DFT results

According to DFT-r2SCAN, pyrochlore lutetium stannate has a formation energy per atom of -2.8 eV/atom.